Simulation summary

PBE+D3 predicts that InGaSeTe (space group P3m1) has a calculated band-gap energy of 0.2 eV.

r2SCAN meta-GGA predicts that an O'3-sodium nickelate(100) slab (5.0 Å thick film) (remark: doubtful: the cells may differ in a second way, such as a distortion that only some of them made, so their differences needn't come from the stated change) has an electron affinity (EA) of 6.1 eV.

vdW-DF2 predicts that the (110) surface of PtNiSi2 (space group P4mm) (4.6 Å film) has an E$_{vac}$ − E$_F$ of 4.9 eV.

GGA-PBEsol predicts that the (100) surface of BaSrRuO4 (space group I4mm) (5.8 Å film) has a surface energy per unit area of 1.1 J/m2.

PET-OMat-S (machine-learned potential) gives trigonal AlGaNP (space group P3m1, #156) an E$_f$ of -0.5 eV atom⁻¹.

HSEsol predicts that rhombohedral GeSc$_2$TiO$_6$ (space group R3, #146) has a calculated band-gap energy of 2.7 eV.

GGA-PBEsol predicts that Na substituting for Sr in SrCd2As2 (space group P-3m1) (under +1.2% of biaxial strain in the (0001) plane (on the ordered crystal's own axes), 1 in 6) has a lattice parameter along the a axis of 4.495 Å, a length of lattice vector c of 7.269 Å, an average distance from the dopant site to its 6 nearest neighbors of 3.157 Å and a relative change in mean atomic volume of -0.066 %.

GGA-PBEsol predicts that a sheet of Pb$_4$S$_3$O (remark: doubtful: it includes the strain energy of another functional's geometry) has an E$_f$ of -0.4 eV atom⁻¹.

vdW-DF-C09 predicts that N-site C (site 1 of 3) in orthorhombic ordered Ta$_{0.4}$Nb$_{0.6}$N (space group Amm2, #38) (20% C-doped) (remark: doubtful) has a DOS within ~0.4 eV of E$_F$ of 0.311 states/eV per atom.

r2SCAN meta-GGA gives the (001) surface plane of monoclinic CrF$_2$ (chromium difluoride) (space group P2$_1$/c, #14) (9.4 Å thick film) (remark: doubtful: it includes the strain energy of another functional's geometry) a surface energy per unit area of 1.1 J/m2.

r2SCAN meta-GGA predicts that Al-site Pb in cubic ordered Al$_{0.25}$In$_{0.75}$N (space group P$\bar{4}$3m, #215) (1-in-4 replacement) has a calculated largest gap near E$_F$ of 0.841 eV and a calculated E$_{gap}$ (HOMO-LUMO) of 0.000 eV.

r2SCAN meta-GGA predicts that SnGeSi6 (space group Cm) has a mass density of 3.398 g/cm3, a mean NN distance of 2.388 Å, a lattice parameter along the a axis of 7.924 Å, a cell parameter along the b axis of 7.932 Å, a length of lattice vector c of 6.849 Å and a conventional unit cell angle β of 125.2 degrees.

rVV10 predicts that Al substituting for Si in Cu2HgSiSe4 (space group I-4) (1 in 4) has a calculated E$_{gap}$ (HOMO-LUMO) of 0.000 eV.

DFT-LDA gives a β-NaFeO2-type magnesium silicon nitride(010) slab (16.2 Å thick film) (remark: doubtful: the k-points may have missed a band edge, or a crossing of bands) a VBM depth below vacuum of 5.9 eV.

DFT-LDA predicts that a neutral Se-on-Bi antisite (site 1 of 4) in monoclinic ordered Bi$_2$Se$_{1.5}$Te$_{1.5}$ (space group Cm, #8) (30-atom simulation cell) (remark: doubtful) has a total spin moment m$_s$ of the cell of 0.231 Bohr magnetons and a maximum atom-resolved spin moment of 0.038 Bohr magnetons.

DFT-LDA gives a sheet of monoclinic Bi$_2$SbAsSeTe$_5$ (space group Pm, #6) (1 ML) an electron affinity (EA) of 4.8 eV.

GGA-PBE predicts that an orthorhombic CrGeTe$_2$(100) slab (space group Pnnm, #58) (10.2 Å thick film) has a surface energy per unit area of 0.3 J/m2.

GGA-PBE predicts that the (11-20) surface of SrPtAs (space group P63/mmc) (6.5 Å film) has a mean NN distance of 2.693 Å, a height difference between the highest and lowest nuclei in the film of 4.472 Å and a shortest interatomic distance of 2.405 Å.

GGA-PBEsol predicts that a neutral In-on-P antisite (next to 2 Al, 1 Ga and 1 In) in monoclinic AlGaInP$_3$ (space group Cm, #8) (+1.6% biaxial strain in the (100) plane of the ordered structure, 36-atom supercell, referenced to the pure elements) has a formation energy E$_f$ of 3.3 eV.

GGA-PBE predicts that an orthorhombic Al$_2$GaCa$_3$Sb(100) slab (space group Imm2, #44) (10.8 Å thick film) has an E$_{vac}$ − E$_F$ of 3.5 eV.

GGA-PBEsol gives the neutral In vacancy in rhombohedral indium(III) oxide (30-atom simulation cell) an avg. 1NN radial relaxation around the defect (+ outward, − inward) of 0.204 Å and a largest displacement of a host atom of 0.235 Å.

r2SCAN meta-GGA predicts that P-site Te (4-fold site) in rhombohedral InBP$_2$ (space group R3m, #160) (1-in-14 replacement) has a lattice parameter along the a axis of 3.683 Å, a length of lattice vector c of 19.12 Å, an average distance from the dopant site to its nearest neighbor of 2.265 Å and a relative change in mean atomic volume of 2.538 %.

GGA-PBE gives the (001) surface plane of clausthalite (lead(II) selenide) (12.5 Å thick film) an electron affinity (EA) of 3.5 eV. Experiment gives PbSe (Fm-3m) an electron affinity of 4.2 eV.

GGA-PBEsol predicts that Rb-site K in rhombohedral Cd$_4$RbAs$_3$ (space group R$\bar{3}$m, #166) (1-in-4 replacement) has a DOS within ~0.4 eV of E$_F$ of 0.082 states/eV per atom.

PW91 gives tetragonal CdBaPF (space group P4/nmm, #129) a calculated lowest direct bandgap of 1.129 eV.

optB88-vdW gives an orthorhombic MoWC(010) slab (space group Pna2$_1$, #33) (12.2 Å thick film) (remark: doubtful: it includes the strain energy of another functional's geometry) a surface energy per unit area of 3.2 J/m2.

DFT-LDA predicts that Ta substituting for Ti in Ba2ZrTiO6 (space group Amm2) (1 in 4) (remark: doubtful: the moment doesn't fit the electron count, so bands are partly filled on this k-mesh) has a total spin moment m$_s$ of the cell of 0.556 Bohr magnetons and a maximum atom-resolved spin moment of 0.143 Bohr magnetons.

GGA-PBE predicts that trigonal Al$_2$CS (space group P3m1, #156) has an electron effective mass of 0.38 m0.

GGA-PBE gives the neutral F vacancy (site 3 of 3) in orthorhombic ordered Mg$_{0.75}$Zn$_{0.25}$F$_2$ (space group Cmmm, #65) (24-atom simulation cell) (remark: doubtful) a total spin moment m$_s$ of the cell of 0.000 Bohr magnetons and a maximum atom-resolved spin moment of 0.000 Bohr magnetons.

r²SCAN+rVV10 gives a sheet of monoclinic HSnPO$_3$ (space group Cc, #9) (2-layer-thick film) an energy of cleavage of 0.4 J/m2.

rVV10 predicts that trigonal MoWTe$_3$S (space group P3m1, #156) has an average volume per atom of 24 Å3/atom.

GGA-PBE predicts that Li-site Cd in hexagonal AgLi$_2$P (space group P6$_3$/mmc, #194) (6.25% Cd-doped) has a DOS within ~0.4 eV of E$_F$ of 0.099 states/eV per atom.